Computed values

Calculations on a C atom (in CH2O; bonded to 2 H and O, and to Si of the surface) of reacted HCHO (inserted into a surface Si-Si bond) on Si(100)-(2×1), with one OH and one H on each dimer, and every OH on the same side of the row (coverage 0.85 per nm²) with r2SCAN ΔSCF on r2SCAN+rVV10 geometries (remark: not checked against measurements; the surface is metastable, as it has a lower form; other products may be lower) yield a C 1s CLS (reference: C bonded to 2 H and O in HCHO gas) of -4.45 eV, an initial-state part of the C 1s binding-energy shift relative to C bonded to 2 H and O in gas-phase HCHO of -1.18 eV and a final-state effect on the carbon 1s binding-energy shift relative to carbon bonded to 2 H and O in gas-phase HCHO of -3.27 eV. Calculations on a C atom (in C10H24N3W; bonded to 3 H and C; 4.8 Å above the adsorbate-free surface's top heavy atom; one of 3 alike) of the adsorbed product of the step O-H* + W(NtBu)2(NMe2)2 → O-W(NtBu)2(NMe2)* + HNMe2 on monoclinic HfO2(-111) hydroxylated to 2.3 bridged and 2.3 terminal OH groups/nm² (coverage = 0.76/nm2) with PBEsol ΔSCF on r2SCAN+rVV10 geometries (remark: not checked against measurements; the product may have lower forms) yield a core-level C 1s binding-energy shift (relative to C bonded to 3 H and C in gaseous W(NtBu)2(NMe2)2) of 0.11 eV. Calculations on a C atom (bonded to H, N and C; one of 2 alike) of intact adsorbed pyridine on hydroxylated α-Al2O3(0001) surface with 5.1 terminal and 5.1 bridging OH groups per nm² (coverage = 0.73/nm2) with r2SCAN ΔSCF on r2SCAN+rVV10 geometries (remark: not checked against measurements; a bond of the surface opens) yield a C 1s XPS binding-energy shift relative to C bonded to H, N and C in gaseous C5H5N of 0.78 eV, an initial-state part of the C 1s shift (relative to C bonded to H, N and C in gaseous pyridine) of 1.84 eV and a final-state (screening) part of the C 1s shift (relative to C bonded to H, N and C in gaseous pyridine) of -1.06 eV. Calculations on a C atom (in C2H5; bonded to 3 H and C, and to Ta of the surface) of reacted EtSH (split into C2H5 (on Ta), S (on Ta) and H (on Ta)) on bare θ-TaN(0001), ending in Ta (coverage = 1.12/nm2) with PBEsol ΔSCF on r2SCAN+rVV10 geometries (remark: not checked against measurements; the surface is metastable, as it has a lower form; other products may be lower) yield a core-level C 1s binding-energy shift (relative to C bonded to 3 H and C in gaseous EtSH, after adding the adsorbate-free surface's work function) of -0.96 eV. With PBEsol ΔSCF on r2SCAN+rVV10 geometries, we obtain for a C atom (in CO; bonded to O, and to O of the surface) of reacted Cr(CO)6 (split into C4CrO4 (on Ir), CO2 (with O from the slab, with no bond to the surface) and CO (on Ir)) on Ir(111) surface with a 1/4 ML (2×2) oxygen overlayer in fcc hollow sites (coverage = 0.98/nm2) (remark: not checked against measurements; other products may be lower) a C 1s CLS with the bare substrate's work function added, vs. gaseous Cr(CO)6 (C site bonded to O and Cr) of 0.97 eV. Calculations on a C atom (bonded to 3 H and N; one of 3 alike) of intact adsorbed AlH3(NMe3) on Ru(0001) (clean surface) (coverage = 0.99/nm2) with RPBE ΔSCF on r2SCAN+rVV10 geometries (remark: not checked against measurements; the hole is probably overscreened in this small cell; a charge-transfer final state, so the main line may lie higher) yield a core-level C 1s binding-energy shift (relative to C bonded to 3 H and N in gaseous AlH3(NMe3), after adding the adsorbate-free surface's work function) of 0.27 eV. Calculations on a C atom (in C6H14NSi; bonded to 3 H and C; one of 4 alike) of reacted SiH3(NiPr2) (split into C6H14NSi (on Ta) and 3 × H (on Ta)) on Ta(110) (clean surface) (coverage = 0.81/nm2) with r2SCAN ΔSCF on r2SCAN+rVV10 geometries (remark: not checked against measurements; other products may be lower; the hole is probably overscreened in this small cell; a charge-transfer final state, so the main line may lie higher) yield a C 1s CLS (reference: C bonded to 3 H and C in SiH3(NiPr2) gas, adsorbate-free surface WF added) of -0.80 eV and a final-state contribution ΔE_final to the C 1s BE shift from C bonded to 3 H and C in gaseous SiH3(NiPr2) (vacuum-referenced by adding the adsorbate-free surface's work function) of -1.46 eV. Calculations on a C atom (bonded to 3 H and C) of intact adsorbed Si(nPr)Cl3 on hydroxylated m-ZrO2(-111) at a bridging OH coverage of 4.5 nm⁻² (coverage = 0.75/nm2) with r2SCAN ΔSCF on r2SCAN+rVV10 geometries (remark: not checked against measurements; partly dissociated, with a bond stretched by over 18%; at best metastable, as a reacted form is lower; a bond of the surface opens) yield a core-level C 1s binding-energy shift (relative to C bonded to 3 H and C in gaseous Si(nPr)Cl3) of -1.50 eV, an initial-state part of the C 1s shift (relative to C bonded to 3 H and C in gaseous Si(nPr)Cl3) of -0.73 eV and a final-state (screening) part of the C 1s shift (relative to C bonded to 3 H and C in gaseous Si(nPr)Cl3) of -0.77 eV. With RPBE ΔSCF on r2SCAN+rVV10 geometries, we obtain for a C atom (in CH3; bonded to 3 H, and to 3 Mo of the surface) of the adsorbed product of the step InMe3 → InMe2* + Me* on Mo(110), with half a layer of O in threefold hollows (2×1) (coverage 0.89 per nm²) (remark: not checked against measurements; the product may have lower forms) a work-function-corrected C 1s BE shift (adsorbate-free surface Φ added) relative to C coordinated to 3 H and one In in trimethylindium (TMI) vapor of -0.54 eV. Calculations on a C atom (in a molecule with no bond to the surface; bonded to 3 H and Si; one of 3 alike) of intact adsorbed SiMe3(NMe2) on a-Si3N4 with 4.3 NH2 sites and 4.3 NH sites per nm² of surface (coverage = 0.86/nm2) with PBEsol ΔSCF on r2SCAN+rVV10 geometries (remark: not checked against measurements; one small patch, and a learned potential made the glass; the surface is metastable, as it has a lower form) yield a C 1s core-level shift (CLS) from the C site with 3 H and one Si as nearest neighbors in an isolated DMATMS molecule of -0.82 eV. Calculations on an O interstitial defect adjacent to Ti replacing Si (O_i–Ti_Si) in 4H-carborundum (4H polytype, charge -2, on the Si site with 4 C at 1.88 to 1.89 Å, atom: C with 3 Si at 1.82 to 1.90 Å and 1 Ti at 2.06 Å, 2.1 Å from the defect) with HSE06 ΔSCF on r2SCAN geometries (remark: such values missed their lab check) yield a C 1s BE shift referenced to the same crystallographic site in the pristine host of -1.70 eV and a C 1s core-level binding energy shift relative to the average over C sites in the perfect crystal of -1.72 eV. With r2SCAN ΔSCF on r2SCAN+rVV10 geometries, we obtain for a C atom (in a molecule with no bond to the surface; bonded to 2 H, O and C; one of 3 alike) of intact adsorbed (3-aminopropyl)triethoxysilane on trimethylsilylated α-cristobalite SiO2(101) (2.4 OSiMe3/nm², 2.4 OH/nm²) (coverage = 0.61/nm2) (remark: not checked against measurements; one of several forms of this termination) a core-level C 1s binding-energy shift (relative to C bonded to 2 H, O and C in gaseous APTES) of -0.32 eV, an initial-state part of the C 1s shift (relative to C bonded to 2 H, O and C in gaseous APTES) of 0.22 eV and a final-state (screening) part of the C 1s shift (relative to C bonded to 2 H, O and C in gaseous APTES) of -0.54 eV. With r2SCAN ΔSCF on r2SCAN+rVV10 geometries, we obtain for a C atom (in C6H5CoO; bonded to O and Co, and to Ti of the surface) of the adsorbed product of the step CoCp(CO)2 → Co(C5H5)(CO)* + CO* on bare TiN(100) (coverage 0.86 per nm²) (remark: not checked against measurements; the product may have lower forms) a C 1s binding energy shift vs. C bound to O and Co in gaseous CpCo(CO)2 (adsorbate-free surface's work function added) of -4.66 eV, an initial-state part of the C 1s shift (relative to C bonded to O and Co in gaseous CoCp(CO)2, after adding the adsorbate-free surface's work function) of -1.72 eV and a final-state (screening) part of the C 1s shift (relative to C bonded to O and Co in gaseous CoCp(CO)2, after adding the adsorbate-free surface's work function) of -2.94 eV. With PBEsol ΔSCF on r2SCAN+rVV10 geometries, we obtain for a C atom (in a molecule with no bond to the surface; bonded to 2 F and 2 C; one of 4 alike) of intact adsorbed octafluorocyclobutane on bare amorphous InGaZnO4 (coverage 0.86 per nm²) (remark: not checked against measurements; one small patch, and a learned potential made the glass) a core-level C 1s binding-energy shift (relative to C bonded to 2 F and 2 C in gaseous C4F8) of -0.82 eV. With r2SCAN ΔSCF on r2SCAN+rVV10 geometries, we obtain for a C atom (bonded to H and 2 C) of intact adsorbed acetylacetone (enol) on bare zinc-blende ZnS(110) (coverage = 0.82/nm2) (remark: not checked against measurements; less sure, as electrons probably drifted into a level that the hole pulls down) a C 1s binding energy shift relative to C bonded to H and 2 C in gas-phase acetylacetone of 0.45 eV and a final-state (screening) part of the C 1s shift (relative to C bonded to H and 2 C in gaseous Hacac) of -1.29 eV. Calculations on a C atom (in C2H6N; bonded to 3 H and N; one of 2 alike) of the adsorbed product of the step SiMe3(NMe2) → SiMe3* + NMe2* on Rh(111) (clean surface) (coverage = 1.01/nm2) with PBEsol ΔSCF on r2SCAN+rVV10 geometries (remark: not checked against measurements; the product may have lower forms) yield a core-level C 1s binding-energy shift (relative to C bonded to 3 H and N in gaseous SiMe3(NMe2), after adding the adsorbate-free surface's work function) of -0.88 eV. With HSE06 ΔSCF, we obtain for a C atom (bonded to 2 H at 1.09 Å and 2 Si at 1.94 to 1.96 Å; bonded to the added H; 1.3 Å into the amorphous SiO2 from the interface at the Si face (0001) of 4H-SiC) at interstitial H (charge +1; 1.5 Å into the amorphous SiO2 from the interface at the Si face (0001) of 4H-SiC) in a stack of 4H-SiC with a nitrided SiO2 dielectric on its polar faces (remark: atoms' shifts narrowly missed their lab check; one small model of the interface; includes a wider rearrangement of the stack; atoms move off their sites) a C 1s core-level shift (CLS) referenced to the same atom in the defect-free cell of 0.50 eV. With PBEsol ΔSCF on r2SCAN+rVV10 geometries, we obtain for a C atom (in C4F6; bonded to 2 F and C, and to Si of the surface) of reacted hexafluorobutadiene (inserted into a surface Ge-Si bond) on (OH + H)/Si0.5Ge0.5(100) (Si–OH and Ge–H on each dimer, alternate sides of the row) (coverage = 0.82/nm2) (remark: not checked against measurements; one random arrangement of the alloy; other products may be lower) a C 1s core-level shift with respect to C bound to 2 F and another C in gaseous C4F6 of -2.93 eV. Calculations on a C atom (in C6H16N, which has no bond to the surface; bonded to 3 H and C; one of 3 alike) of reacted NEt3 (turned into C6H16N (with H from the slab, with no bond to the surface)) on hydroxylated anatase TiO2(001) slab with 4.7 terminally bound OH per nm² of surface (coverage = 0.78/nm2) with HSE06 ΔSCF on r2SCAN+rVV10 geometries (remark: not checked against measurements; the real surface's full reconstruction is left out; other products may be lower) yield a core-level C 1s binding-energy shift (relative to C bonded to 3 H and C in gaseous NEt3) of 0.92 eV. With PBEsol ΔSCF on r2SCAN+rVV10 geometries, we obtain for a C atom (bonded to 2 H, N and C) of intact adsorbed AlH3(NEtMe2) on bare Cu(111) (coverage 1.14 per nm²) (remark: not checked against measurements; at best metastable, as a reacted form is lower; the hole is probably overscreened in this small cell) a core-level C 1s binding-energy shift (relative to C bonded to 2 H, N and C in gaseous AlH3(NEtMe2), after adding the adsorbate-free surface's work function) of -0.97 eV. With r2SCAN ΔSCF on r2SCAN+rVV10 geometries, we obtain for a C atom (in C2H5Ga; bonded to 3 H and C) of the adsorbed product of the step O-H* + O-GaEt2* → (O)2GaEt* + C2H6 (earlier: GaEt3 binds at O-H and loses Et as C2H6) on OH-covered β-Ga2O3(010) (terminal hydroxyl density 5.8 nm⁻², bridging hydroxyl density 5.8 nm⁻²) (coverage = 0.73/nm2) (remark: not checked against measurements; the product may have lower forms) a carbon 1s core-electron binding energy shift (ΔCEBE) relative to the C site bonded to 3 H and one C in gaseous Ga(C2H5)3 of -0.95 eV, an initial-state part of the C 1s shift (relative to C bonded to 3 H and C in gaseous GaEt3) of -0.20 eV and a C 1s CLS, final-state part, vs. C bonded to 3 H and C in GaEt3(g) of -0.75 eV. Calculations on a C atom (bonded to 1 F at 1.48 Å and 3 Si at 1.88 to 1.90 Å; bonded to the added F; 1.1 Å into the 4H-SiC from the interface at the C face (000-1) of 4H-SiC) at a C dangling bond (backed by three Si) with added F (charge 0; 0.4 Å into the 4H-SiC from the interface at the C face (000-1) of 4H-SiC) in a stack of Al2O3/4H-SiC(0001) with HSE06 ΔSCF (remark: atoms' shifts narrowly missed their lab check; one small model of the interface; includes a wider rearrangement of the stack) yield a C 1s core-level shift (CLS) referenced to the same atom in the defect-free cell of 2.30 eV. Calculations on a C atom (in C5H16NSi, which has no bond to the surface; bonded to 3 H and N; C-N 1.49 Å) of reacted SiMe3(NMe2) (turned into C5H16NSi (with H from the slab, with no bond to the surface)) on amorphous Ta2O5 with 4.7 OH groups/nm² (coverage = 0.79/nm2) with r2SCAN ΔSCF on r2SCAN+rVV10 geometries (remark: not checked against measurements; one small patch, and a learned potential made the glass; the surface is metastable, as it has a lower form; other products may be lower) yield a C 1s core-level shift (CLS) from the C site with 3 H and one N as nearest neighbors in an isolated DMATMS molecule of -0.12 eV, an initial-state C 1s CLS (ref.: C bonded to 3 H and N in gas-phase DMATMS) of 1.01 eV and a C 1s binding energy shift due to final-state screening (reference: carbon attached to 3 H and one N in an isolated SiMe3(NMe2) molecule) of -1.13 eV. With PBEsol ΔSCF on r2SCAN+rVV10 geometries, we obtain for a C atom (bonded to 2 H and C, and to Zn of the surface) of intact adsorbed C2H4 on hydroxyl-terminated wurtzite ZnO(0001) with bridging OH at a surface density of 5.6 nm⁻² (coverage = 0.92/nm2) (remark: not checked against measurements; the slab has an unscreened polarization field; a bond of the surface opens) a C 1s core-level shift with respect to C bound to 2 H and another C in gaseous C2H4 of -4.17 eV. Calculations on a C atom (in C3H9Si; bonded to 3 H and Si; one of 3 alike) of reacted SiMe3Cl (split into C3H9FSi (with F from the slab, with no bond to the surface) and Cl (on In)) on fluorinated bixbyite In2O3(111), with 3.4 bridging F per nm² (coverage 0.56 per nm²) with HSE06 ΔSCF on r2SCAN+rVV10 geometries (remark: not checked against measurements; other products may be lower) yield a C 1s binding energy shift relative to C bonded to 3 H and one Si in gas-phase SiMe3Cl of -0.28 eV. With HSE06 ΔSCF on r2SCAN+rVV10 geometries, we obtain for a C atom (in C5H2F6O2; bonded to 3 F and C; one of 2 alike) of reacted hexafluoroacetylacetone (enol) (turned into C5H3F6O3 (with OH from the slab, on Ge)) on Ge(100)-(2×1), with one OH and one H on each dimer, and every OH on the same side of the row (coverage 0.78 per nm²) (remark: not checked against measurements; other products may be lower) a C 1s core-level shift relative to C bonded to 3 F and C in gas-phase Hhfac, averaged over 2 such atoms of -2.25 eV.